First-principles data

At the r²SCAN+rVV10 level, the removal of one surface atom as RuF2(g) on initially bare Ru(10-10), after adsorbing 26.2 F per nm² (0.92 nm² cell) (remark: not checked against measurements; a rebuilt layer, which a real surface needn't reach; an upper bound; its electronic state is in doubt) shows a minimum removal energy over the sites sampled, any ligands coming from the surface of 3.48 eV.

At the r²SCAN with half a core hole level, an O atom (neighbours Zn at 1.95 Å (which has 4 O), Zn at 2.02 Å (4 O), Zn at 2.02 Å (4 O), Zn at 2.07 Å (4 O)) in amorphous Ga-Zn oxide (Ga:Zn = 1:5) (defect-free, quenched sample 1, 1 eV broadening, energy scale calibrated to ZnO's measured peak) (remark: such values missed their lab check; a learned potential made the glass) shows an E_onset (O K-edge, σ = 0.25 Mb) of 531.95 eV, a normalized first moment of the O K-edge XAS spectrum over 528–548 eV of 538.73 eV, an O K-edge XANES peak energy (peak 1 of 2) of 537.4 eV and a photon energy of O K-edge absorption peak 2 of 2 of 543.7 eV.

At the r²SCAN+rVV10 level, a Se vacancy with added N near the interface of amorphous Al2O3 on monolayer WSe2 (1.6 Å into the monolayer WSe2 from interface 1) (remark: one site in one model; shallow levels aren't counted; includes a wider rearrangement of the stack) shows a stable charge q (EF at the ML WSe₂ VBM) of 0.00 e and a q_stable (EF = E_CBM of monolayer WSe₂) of -1 e.

At the r²SCAN+rVV10 level, a gain peak (mostly the umbrella of CH3 bonded to Ga) in the infrared difference spectrum (after less before, reacting groups only, field normal to the surface, 20 cm-1 line width) of the step O-SiMe3* + GaMe3 → O-GaMe2* + SiMe4 (earlier: SiMe3(NMe2) binds at O-H and loses NMe2 as HNMe2) on α-cristobalite SiO₂(101) surface with 4.9 single silanol groups per nm² (cell area 1.6 nm²) (remark: not checked against measurements; the product may have lower forms) shows an infrared intensity per cell of a single line as high as the gain peak of 4.8 km/mol.

At the HSE06 level, aluminum-site gallium paired with aluminum-site lanthanum (Ga_Al–La_Al) in sapphire (aluminum(III) oxide) (charge +1, spin 1/2, about C1 symmetry, nucleus: Al with 6 O at 1.85 to 1.98 Å, 1.87 Å from the atom with the most spin) (remark: the isotropic part lacks core polarization) shows an isotropic hyperfine parameter a for ²⁷Al of -13.8 MHz and a ²⁷Al anisotropic hyperfine constant b (A∥ = a + 2b) of 0.80 MHz.

According to HSE06 on r²SCAN geometries, an O atom (bonded to 3 In and 1 Ga; to 2 In and 1 Ga without the defect; 3.84 Å from the defect) at interstitial H (charge -1; as a hydroxyl; nearest metals In at 2.4 Å, Ga at 2.6 Å, In at 2.8 Å, Ga at 3.1 Å and Ga at 3.3 Å) in a-In-Ga-O (cation ratio In:Ga = 1:1) (remark: such values missed their lab check; a learned potential made the glass; metals trap two of the electrons, and in HSE06 such forms are almost never as stable as charge +1) has a C_Q(¹⁷O) of 2.94 MHz.

At the HSE06+D3(BJ) level, interstitial O near the interface of amorphous SiO2 on monolayer MoS2 (0.1 Å into the monolayer MoS2 from interface 1, bonded to 1 S at charge 0, bonded to 1 S at charge -2, Fermi level at the VBM of monolayer MoS2, against O2 molecules) (remark: one site in one model; a charge may be bound only by the small cell; not checked against measurements) shows a formation energy for a defect charge of -1 of 1.47 eV.

At the PBE0-D3(BJ)//ωB97X-D3(BJ) level, the gas-phase dissociative electron attachment e⁻ + SeH(NHtBu) → Se(NHtBu)⁻ + H (remark: not checked against measurements) shows a 0 K thermochemical threshold energy of 1.35 eV.

According to PBEsol (partly with r²SCAN force constants) + T-matrix and Boltzmann transport, germanium-site sulfur (S_Ge) in zinc-blende Ge₀.₅Si₀.₅ (RTA, T = 300 K, defect concentration 1×10²⁰ cm⁻³, charge state 0, ordered model) (remark: the same calculation in r2SCAN missed its lab check; rough, as its electronic state depends on the k-points; the real, disordered material conducts heat much less well; the force constants are rough) has an upper cutoff frequency for 50% of the cumulative phonon thermal conductivity of 2.0 THz and a MFP at the 50% point of the phonon thermal conductivity accumulation function of 75 nm.

According to optB88-vdW//rev-vdW-DF2, the decomposition of surface-bound (CH₃)₃CNH₂ to surface-bound CH₃C(CH₂)(CH₃)NH₂ and H on Mo(110) with 5.3 coadsorbed I atoms per nm² (surface cell area 1.12 nm²) (remark: the same calculation in rev-vdW-DF2 missed its lab check on clean surfaces' barriers) has an intrinsic activation energy of the surface step, from the adsorbed reactant of 1.06 eV and a transition-state destabilisation relative to the clean surface, both energies referenced to the gas (positive = less stable) of 0.95 eV.

At the rev-vdW-DF2 level, conversion of adsorbed amidine HMe-amd to adsorbed amidinate Me-amd plus adsorbed H on RuAl(110), Al/Ru-terminated (HMe-amd: N,N'-dimethylacetamidine, Me-amd: N,N'-dimethylacetamidinate) (remark: this method missed its lab check) shows an intrinsic activation energy of the surface step, from the adsorbed reactant of 0.87 eV and an apparent activation energy relative to the gas-phase reactant of -1.19 eV.

According to ωB97M-V//ωB97X-D3(BJ), gaseous Mo(SiH2Br)Br3 has a 2S+1 (ground state) of 3.

At the r2SCAN level, Ni migration by the interstitial mechanism in cubic Y2O3 (Ia-3) (path: the lowest for long-range travel, charge +2) (remark: the supercell may bias an open shell's anisotropy; not checked against measurements) shows a migration energy Em at ΔV/V0 = -1.5% (hydrostatic) of 1.283 eV, a migration energy Em at ΔV/V0 = +1.5% (hydrostatic) of 1.174 eV, a minimum hopping barrier among orientations at ε_biaxial = +2% in the (001) plane of 1.099 eV, an activation energy for migration in the most favorable orientation, uniaxially stressed along [110] to -1% strain of 1.203 eV and an activation energy for migration in the most favorable orientation, uniaxially stressed along [110] to +1% strain of 1.192 eV.

According to HSE06, interstitial H (charge 0; as H on metal; nearest metals Zn at 1.7 Å, Zn at 1.8 Å, Ga at 3.1 Å, Ga at 3.2 Å and Zn at 3.7 Å) in amorphous oxide with a metal composition of In:Ga:Zn = 1:1:4 (remark: not checked against measurements; a learned potential made the glass; the structure isn't a minimum in HSE06) has an energy relative to the mean of the two neighbouring charge states, positive if this form is never stable, counting only the hydride at -1 of 2.33 eV.

At the ωB97M-V/SMD//B3LYP-D4 level, the intermediate in the aqueous cleavage of the Si-Ge bond of SiH2(GeH3)-GeH3 (a cluster model of SiGe) by F⁻ (no further explicit waters, etchant at 1 mol/L, associative path; at this point: adduct) shows a Wiberg index of the scissile Si–Ge bond to the leaving group of 0.69, a charge of the central Si in Knizia's intrinsic atomic orbital scheme of 0.69 e, a partial charge on the leaving germanium from intrinsic atomic orbital analysis of -0.06 e and a Wiberg bond index of the newly formed Si–F bond of 0.37.

According to HSE06 on r²SCAN geometries, a Zn atom (neighbours O at 1.98, 2.00, 2.17 and 2.18 Å; H at 1.67 Å; nearest metal Zn at 2.64 Å; 1.67 Å from the defect) at an O vacancy with one H 2.6 Å away (charge -1; as H on metal; the missing O was bonded to 3 In and 1 Zn; the metals nearest to the vacant site are In at 1.8 Å, Zn at 2.3 Å, In at 2.3 Å, In at 2.6 Å and Zn at 2.8 Å) in amorphous oxide with a metal composition of In:Ga:Zn = 2:1:3 (remark: such values missed their lab check; a learned potential made the glass; it may ionize in a larger cell; metals trap two of the electrons, and in HSE06 such forms are almost never as stable as charge +1) has a ⁶⁷Zn C_Q of 12.3 MHz and a quadrupolar asymmetry of 0.25.

According to r²SCAN + T-matrix, Y on Ge's site in diamond-cubic Ge (Fd-3m) (charge +1, Y relaxed off the site) (remark: not checked against measurements; rough, as an atom is too loosely held to be harmonic; sensitive to a small gap between the defect's levels) has a lowest resonant phonon-scattering frequency, sharp or broad, from the scattering phase shifts of 0.90 THz.

According to r²SCAN ΔSCF, C on O's site next to La on Hf's site in HfZrO4 (Pc) (polar orthorhombic phase, Hf and Zr in alternate (001) planes, charge +1, on the O site with 2 Hf at 2.12 to 2.24 Å and 2 Zr at 2.15 to 2.26 Å, atom: C with 2 O at 1.49 to 1.50 Å, 2 Zr at 2.16 to 2.36 Å, 1 Hf at 2.48 Å and 1 La at 2.77 Å, part of the defect) (remark: such values missed their lab check) has a C 1s XPS chemical shift vs. C on the O site (q = -2) of 5.68 eV, an initial-state contribution to the C 1s core-level shift relative to substitutional C on the O site in charge state -2 of 5.11 eV and a final-state contribution to the C 1s core-level shift relative to C on the O site in charge state -2 of 0.57 eV.

At the PBE0-D3(BJ)//ωB97X-D3(BJ) level, the gas-phase ligand exchange Ni(C2H5)Cl + Zn(C2H5)2 → Ni(C2H5)2 + Zn(C2H5)Cl (remark: not checked against measurements) shows a H(products) − H(reactants) at 298 K of -39.3 kJ mol⁻¹.

According to RPBE, an O vacancy near the interface of SiO₂ on both polar faces of 4H-SiC (0.4 Å into the amorphous SiO2 from interface 2, the C face, (000-1), of 4H-SiC against SiO2, total charge 0, reaction: Si-C + H2O → Si-OH + H-C) (remark: one path at one site in one model; the top is that of the reactants' approach, before the bond breaks; not checked against measurements) has a forward activation energy of 0.18 eV and a backward barrier of 3.12 eV.

At the PBE0-D3(BJ)/SMD//B3LYP-D4 level, the aqueous cleavage of the Si-N bond of Si(NHSiH3)2(NH2)-NHSiH3 (a cluster model of silicon nitride) by H2F3⁻ (3 further explicit waters, etchant at 1 mol/L, associative path) (remark: this method missed its lab check; the change with temperature is unreliable; probably overstates the barrier, as another protonated group would leave first; ωB97M-V's Si-N barriers are far below those from measured etch rates) shows a log10 k (Eyring, per bond, k in s⁻¹, 80 °C, 1 M etchant) of 6.6.

At the r²SCAN with HSE06 band edges level, aluminum-site iron (Fe_Al) in ordered Ga₀.₈₇₅Al₀.₁₂₅As (F4̄3m) (alloy with ordered site occupancies, growth conditions best suited to forming the defect, μ_Fe − μ_Fe(elemental) = -0.04 eV, μ_Al − μ_Al(elemental) = -1.07 eV) (remark: the defect may not keep this charge in a larger cell; not checked against measurements) shows a defect formation energy ΔHD,q (q = +1, EF = EV) of 0.96 eV.

According to HSE06 on r²SCAN geometries, an O atom (bonded to 3 Ga; to 4 Ga without the defect; 3.26 Å from the defect) at an O vacancy (charge +2; the missing O was bonded to 3 Ga; nearest metals Ga at 1.6 Å, Ga at 2.1 Å, Ga at 2.2 Å, Ga at 3.1 Å and Ga at 3.3 Å) in amorphous Ga₂O₃ (a-Ga₂O₃) (remark: such values missed their lab check; a learned potential made the glass; includes a lasting rearrangement of the glass) has a C_Q(¹⁷O) of -3.56 MHz.

According to PBEsol on HSE06 geometries, Mo on Al's site in wurtzite AlN (P63mc) (charge +1, spin 1, about C3v symmetry, nucleus: Al with 4 N at 1.89 to 1.91 Å, 3.22 Å from the atom with the most spin, mean of 3 alike) (remark: the isotropic part lacks core polarization) has an isotropic hyperfine parameter a for ²⁷Al of 9.04 MHz and a ²⁷Al anisotropic hyperfine constant b (A∥ = a + 2b) of 1.04 MHz.